Calculated properties

Crystal & Symmetry & System & Theory & Remark & Result \\
\hline
Li$_2$La$_2$Ge$_3$ & Cmcm & at the r2SCAN equilibrium geometry, lattice constants ordered a < c < b & r²SCAN + Boltzmann transport with a constant mean free path & this method missed its lab check; a component's sign depends on the scattering that is assumed; the bands' parts of the mean Hall coefficient nearly cancel, so unequal scattering could change even its sign; so anisotropic that a polycrystal's value can lie far from the mean & ordinary Hall coefficient R$_0$ at 295 K in a weak field parallel to a (negative for electron-like carriers) -9.67 ×10⁻¹⁰ m³/C; normal Hall coefficient at 295 K (low field along b, negative for n-type conduction) 4.60 ×10⁻¹⁰ m³/C; low-field ordinary R$_H$ (295 K, H ∥ c) 33.1 ×10⁻¹⁰ m³/C; ordinary Hall effect (OHE) coefficient averaged over orientations at 295 K (weak field, negative for electrons) 9.36 ×10⁻¹⁰ m³/C \\
Σ13 symmetric tilt grain boundary with boundary plane (510) and tilt axis [001] in CsCl-type NiAl & - & - & PBEsol & not checked against measurements & W$_{sep}$ (work of separation) 3.83 J m-2 \\
amorphous In-Ga oxide (In:Ga = 1:5) & - & Ga atom (bonded to 5 O; 3.55 Å from the defect) at interstitial H (charge -1; as a hydroxyl; nearest metals Ga at 2.4 Å, Ga at 2.7 Å, In at 2.7 Å, Ga at 2.9 Å and Ga at 3.6 Å) & r2SCAN & not checked against measurements; a learned potential made the glass; metals trap two of the electrons, and in HSE06 such forms are almost never as stable as charge +1; includes a lasting rearrangement of the glass; without the cell's charged background, about 0.2 eV higher per unit of positive charge; with the core hole its sign may differ & initial-state Ga 1s core-level binding energy shift relative to the Ga average in the defect-free film -0.16 eV; Ga 1s binding energy shift in the initial-state approximation, relative to the same atom without the defect -0.02 eV \\
tetragonal (P42/nmc) HfO$_2$ doped with 12.5 at.% Sn (cation basis) & - & zero stress, one Hf$_{28}$Sn$_4$O$_{64}$ special quasirandom structure (SQS) & HSE06 on r²SCAN+rVV10 geometries & not checked against measurements; the tetragonal cell is distorted, and is tetragonal only on average & computed E$_{gap}$ (counting any defect levels) 5.56 eV \\
a 2-atom Au cluster on bare NiSi(010), in the setting Pnma, whose b is the shortest axis & - & lowest form found, including any reaction with the surface & RPBE & the same calculation in r2SCAN+rVV10 missed its lab check; may include a change of the surface itself; it reacts with the surface, and a lower structure may well be missing; the thin slab distorts; the surface is metastable, as it has a lower form & E$_b$/n relative to isolated adatoms (positive = attractive) -0.03 eV; formation energy per atom relative to the bulk metal -0.52 eV; average binding energy per atom of the supported cluster, free-atom reference (positive = bound) 2.97 eV \\
second transition state for cleavage of the Si-N bond in the silicon nitride cluster model Si(OH)$_3$-NH$_2$ by aqueous H$_2$PO$_4$⁻ & - & 3 further explicit waters, etchant at 1 mol/L, associative path; at this point: Si-N breaks & B3LYP-D4/C-PCM & - & d(Si–N) for the bond to the leaving group 2.647 Å; magnitude of the unstable-mode frequency 106 1/cm \\
free-standing (110) slab of polar orthorhombic (Pca21) HfO$_2$ with 8 cation layers & - & polar c axis, 1 O replaced with F (2 F per O) on each face of a 36 Å² surface cell & r²SCAN+rVV10 & not checked against measurements & average bond length in cation layer 1 from the surface (averaged over both surfaces) 2.071 Å; average bond length in cation layer 2 from the surface (averaged over both surfaces) 2.122 Å; average bond length in cation layer 3 from the surface (averaged over both surfaces) 2.125 Å; average bond length in cation layer 4 from the surface (averaged over both surfaces) 2.129 Å \\
the gas-phase reaction In(CF3)Cl2 → InCl2 + CF3 & - & - & ωB97M(2)//PBE0-D3(BJ) & not checked against measurements & BDE at 298 K 231.0 kJ mol⁻¹ \\
an O vacancy near the interface of HfO2/SiO2 on Si(110) & - & 0.9 Å into the amorphous HfO2 from interface 2, the first interface of SiO2 with HfO2, at a site bonded to 3 Hf & HISS & one site in one model; shallow levels aren't counted; a lower structure may be missing & most stable defect charge state with the Fermi energy at the top of the silicon valence band 2 e; thermodynamically stable charge state for E$_F$ at the Si CBM 0.00 e \\
amorphous In-Ga-Zn-O (In:Ga:Zn = 5:1:3) & - & O atom (bonded to 2 In and 2 Zn; 3.28 Å from the defect) at interstitial H (charge -1; as a hydroxyl; nearest metals Zn at 2.5 Å, Zn at 2.6 Å, Zn at 2.6 Å, In at 2.9 Å and In at 2.9 Å) & HSE06 on r²SCAN geometries & such values missed their lab check; a learned potential made the glass; metals trap two of the electrons, and in HSE06 such forms are almost never as stable as charge +1; includes a lasting rearrangement of the glass; the sign means little, as η is near 1 & ¹⁷O quadrupolar coupling constant C_Q -1.99 MHz \\
amorphous SiO$_2$ bearing 4.1 OH groups per square nanometer & - & O atom (in C4H11O2Si; bonded to C and Si) of the adsorbed product of the step O-Si(nPr)(OMe)2* + H2O → O-Si(nPr)(OH)(OMe)* + MeOH (earlier: Si(nPr)(OMe)3 binds at O-H and loses OMe as MeOH), coverage 0.69 × 10¹⁴ cm⁻² & PBEsol ΔSCF on r²SCAN+rVV10 geometries & its lab check passed, but had no case like this; one small patch, and a learned potential made the glass; the surface is metastable, as it has a lower form; the product may have lower forms & O 1s binding energy (referenced to the vacuum level of the adsorbate-free surface, calibrated to one measured line) 537.85 eV; O 1s chemical shift referenced to the substrate's own O 1s line -0.31 eV \\
wurtzite-structure Al$_{0.67}$Sc$_{0.33}$N with 8.33% of its cation sites occupied by B & - & ε = 0% (biaxial), (0001) film, Al$_{28}$Sc$_{16}$B$_4$N$_{48}$ SQS supercell, collective wurtzite-to-wurtzite inversion via the layered-hexagonal geometry & LDA & - & P$_s$ = ΔP/2 along the c axis 95.4 μC/cm2 \\
TiSi (titanium monosilicide) & Pnma & free-standing (010) slab, 0.54 nm thick,, conduction along [100] at 300 K, 3 atomic planes thick & PBEsol on rescaled r²SCAN geometries & not checked against measurements & ballistic conductance per unit width G/W 1.55 G₀/nm; Sharvin conductance per unit area 0.222 ×10¹⁵ S/m²; conductance per unit cross section relative to bulk in the ballistic limit 0.875; CRTA conductivity divided by the bulk value at identical τ 0.573 \\
tricarbonyl(2,3-dimethylbutadiene)ruthenium adsorbed on bare θ-TaN(0001), ending in Ta & - & adsorbed without dissociation, 1.12/nm² & r²SCAN+rVV10 & the surface is metastable, as it has a lower form & shortest C-Ta bond length between adsorbate and surface 2.14 Å; shortest O-Ta bond length between adsorbate and surface 2.14 Å; largest Δr(C–O) upon adsorption 0.312 Å; largest Δr(Ru–C) upon adsorption 0.178 Å \\
SiC & P63mc & slip by 1/3[1-100] on (0001), 6H polytype, in the glide set, with 2×10²⁰ free holes per cm³ & LDA on r²SCAN geometries & not checked against measurements & unstable stacking energy, atoms relaxed only perpendicular to the fault plane 2899 mJ/m²; γ-surface energy at the full slip vector, atoms relaxed only perpendicular to the slip plane 2.8 mJ/m² \\
neutral Zr atom interacting with a neutral Pt atom in vacuum & - & spin-polarized (unrestricted), lowest state found & scalar-relativistic CCSD(T) & unlike r2SCAN's & net number of unpaired spins at a separation of 0.35 Å 2 \\
interstitial O in amorphous In-Ga-Zn-O with an In:Ga:Zn atomic ratio of 2:1:3 & - & mean value over the sites & HSE06 (relaxed in HSE06) & a learned potential made the glass; not checked against measurements, and a related check on crystals missed; the RPA puts such levels lower in energy & (0/2-) CTL below the CBM 0.78 eV \\
F on O's site in amorphous InGaZnO4 (cooled at 3 K/ps) & - & at an O site originally bonded to Ga at 1.85 Å, Zn at 2.03 Å, Zn at 2.07 Å, Zn at 2.09 Å & HISS & a learned potential made the glass; not checked against measurements; one site in one model & energy of the oxygen vacancy filling reaction with half a molecule of F$_2$ (defect charge 0 unfilled and +1 filled, Fermi level at the conduction band minimum, negative if favoured) -4.80 eV; energy of the oxygen vacancy filling reaction with half a molecule of F$_2$ (defect charge +2 unfilled and +1 filled, Fermi level at the conduction band minimum, negative if favoured) -5.07 eV \\
NO adlayer on the Ni(111) surface & - & surface cell area 0.85 nm² & rev-vdW-DF2 & a forced packing, past saturation & work function at a coverage of 16.5 per nm² 6.57 eV; average QTAIM (Bader) charge per adsorbate at 16.5 nm⁻² -0.41 e \\
rhombohedral barium metatitanate & - & Ar$_{\mathrm{i}}$ & r²SCAN with HSE06 band edges & the carriers may be the host's own; a lower state may be missing; a charge may not be stable & highest thermodynamically stable charge state 4 e \\
gas-phase ion-pair formation e⁻ + ZnMe(nPr) → Zn(nPr)⁺ + CH3⁻ + e⁻ & - & - & ωB97M-V//ωB97X-D3(BJ) & not checked against measurements & reaction threshold energy from thermochemistry at 0 K 9.90 eV \\
alpha-trisilicon tetranitride & - & Y$_{\mathrm{Si}}$, 6c site, 4-fold coordinated by nitrogen, average site–N distance 1.74 Å & DD-RSH-CAM & the carriers may be the host's own; a charge may not be stable; this method missed its lab check & highest thermodynamically stable charge state 3 e \\
NiSi$_2$ (nickel disilicide) & Fm-3m & chlorine displaced off-center from the nickel lattice site & r2SCAN & the real crystal may never be dilute in its defects & Ω$_{rel}$ (supercell size: 192 sites) 17.8 Å³; separation between the defect atom and its nearest Si neighbour 2.15 Å; Cl defect-atom offset from the site center, Δr 1.22 Å; QTAIM charge of the Cl defect atom -1.10 e \\
IrO(hfac)(ads) on Ir(111) & - & hfac: hexafluoroacetylacetonate & rev-vdW-DF2 & - & net QTAIM charge on the adsorbate -1.21 e; work function change upon adsorption at one adsorbate per 1.61 nm² 0.02 eV; highest harmonic vibrational frequency of the adsorbate 3055 1/cm \\